First-principles data

formula, symmetry, case, method, remark, result, experimental value
NpEu3O7, #2, -, r2SCAN, -, "plasma frequency ωp 0.30 eV; Fermi velocity vF (rms) 0.21 ×10⁵ m/s; ρ·λ 127 ×10⁻¹⁶ Ω m²; ωp,min 0.20 eV; maximum plasma energy ħω_p 0.36 eV; resistivity–mean free path product along the best axis 93.3 ×10⁻¹⁶ Ω m²", -
MoV6, #148, -, r2SCAN, -, DOS at EF 1.34 per eV per atom, -
Ba3CaRu2O9, P63/mmc, -, r2SCAN shifted to the HSE06 gap, -, n(0) 2.25; ε∞ 5.05; refractive index at 589 nm 2.40; long-wavelength birefringence 0.141; optical anisotropy Δn (589 nm) 0.253; direct-transition absorption onset at α = 1 × 10⁴ cm⁻¹ 2.82 eV, -
Y8Ge5Sb, #82, 121Sb Mössbauer resonance, r2SCAN, -, Sb Mössbauer isomer shift with respect to InSb 1.55 mm/s; quadrupolar coupling constant at the Sb nucleus -3.81 mm/s; principal EFG component Vzz at the Sb site 8.68 ×10²¹ V/m²; (Vxx − Vyy)/Vzz at the Sb site 0.00, -
InPtRh, #194, -, r2SCAN, -, reflectivity at 450 nm 52 %; reflectivity at 550 nm 55 %; reflectivity at 633 nm 60 %; reflectivity at 650 nm 59 %, -
AlAgZr2, #123, -, r2SCAN, -, first-neighbor distance r(Zr–Al) 2.96 Å; first-neighbor distance r(Zr–Ag) 3.03 Å, -
ScZrB4, Immm, -, r2SCAN, -, formation energy from the elements -0.99 eV per atom, -
Zn5La6Si, #65, -, r2SCAN, -, real relative permittivity (n² − k²) at 633 nm -6.3; imaginary permittivity ε″ at 633 nm 22, -
AlGaRu4Fe2, #123, -, r2SCAN, -, volume per atom 13.1 Å^3/atom, -
Cr2KRb3Cl9, #164, -, r2SCAN+U+rVV10, -, hole effective mass in the ab plane 1.6 m_e; hole effective mass along [001] 2.6 m_e, -
Sn2Ti5C3, #166, -, r2SCAN, -, bulk modulus K 161 GPa, -
In4AgPtSr2, #38, -, r2SCAN, -, mean atoms-in-molecules (AIM) basin volume for Sr 20.0 Å^3; mean atoms-in-molecules (AIM) basin volume for Pt 28.5 Å^3; mean atoms-in-molecules (AIM) basin volume for Ag 25.1 Å^3; mean atoms-in-molecules (AIM) basin volume for In 27.3 Å^3, -
In3Pd12Y, #123, -, r2SCAN, -, interband contribution to ε2 at 0.5 eV 74; interband contribution to ε2 at 0.75 eV 46; interband contribution to ε2 at 1 eV 23; interband contribution to ε2 at 1.25 eV 21; interband contribution to ε2 at 1.5 eV 27; interband contribution to ε2 at 2 eV 29, -
Ga3InSr2, #8, -, r2SCAN, -, interband contribution to ε2 at 3 eV 18; interband contribution to ε2 at 5 eV 4.0, -
Sr2Cu3O4Br2, I4/mmm, -, r2SCAN+U, -, first-neighbor distance r(Cu–O) 1.94 Å; first-neighbor distance r(Sr–O) 2.60 Å; first-neighbor distance r(Sr–Br) 3.18 Å, -
Nd2O2Te, I4/mmm, -, r2SCAN, -, bulk modulus K 78 GPa, -
double perovskite TiNiLa2O6, -, -, r2SCAN+U, -, density-of-states mass of conduction electrons 9.9 m_e; conduction band effective density of states Nc at 300 K 7.8e+20 per cm³; energy separation to the next conduction band of the same spin 0.00 eV; hole effective mass 6.7 m_e; hole density-of-states effective mass 11 m_e; effective density of states in the valence band at 300 K 9e+20 per cm³, -
La2Cu2Ga3, Cmcm, -, r2SCAN, -, number of electrons in occupied 5d states per La atom 2.2; EF-referenced center of mass of the occupied La 5d partial DOS -2.05 eV; number of electrons in occupied 4f states per La atom 0.1; EF-referenced center of mass of the occupied La 4f partial DOS -1.39 eV; number of electrons in occupied 3d states per Cu atom 9.7; EF-referenced center of mass of the occupied Cu 3d partial DOS -2.89 eV, -
SrIrGe, P-6m2, -, r2SCAN, -, Sr 4d projected DOS at the Fermi level (states/eV per Sr atom) 0.34; Ir 5d projected DOS at the Fermi level (states/eV per Ir atom) 0.68; Ge 4s projected DOS at the Fermi level (states/eV per Ge atom) 0.062; Ge 4p projected DOS at the Fermi level (states/eV per Ge atom) 0.59, -
GaPd6Se2, #107, -, r2SCAN, -, CIELAB lightness 83; CIELAB red-green coordinate a* 2; CIE 1976 b* coordinate 2; CIELAB chroma C* 3, -
SnCuNa3Se4, #14, -, r2SCAN+rVV10, -, energy above hull (E_hull) 21 meV atom⁻¹; atomisation energy per atom 3.29 eV per atom; density 4.24 g cm⁻³; SOC-corrected formation energy -0.866 eV per atom, "SnCuNa3Se4 (phase not stated): density 4.02 g/cm³ (calculated from X-ray cell, separate determination)"
VNCl4, P-1, -, r2SCAN+U+rVV10, -, unsigned quadrupole coupling constant (QCC) of N 2.30 MHz; N NQR frequency ν_NQR (highest line) 1.83 MHz, -
ZnFe4V5, #123, -, r2SCAN, "metallic, and in good metals electrons carry most of the heat", bulk modulus divided by modulus of rigidity 1.31; longitudinal sound velocity vL 6.00 km s⁻¹; transverse elastic wave velocity vt 3.69 km s⁻¹; average sound velocity 4.07 km s⁻¹; TD 513 K; minimum lattice thermal conductivity κ_min 1.3 W m-1 K-1, -
TlRuS2O8, #12, -, HSE06, -, calculated direct gap Eg^dir 2.40 eV, -